Computed values

Within r²SCAN+rVV10, tetragonal SnCaSr2O (space group P4/mmm, #123) is found to have an absolute value of the nuclear quadrupole coupling constant of calcium of 3.66 MHz, a position of the highest-frequency peak in the calcium NQR spectrum of 0.784 MHz, a principal component of the electric field gradient at the tin site of -6.52 ×10²¹ V/m², an electric field gradient asymmetry η at the tin nucleus of 0.00, a principal component of the electric field gradient at the oxygen site of 1.70 ×10²¹ V/m² and an electric field gradient asymmetry η at the oxygen nucleus of 0.00.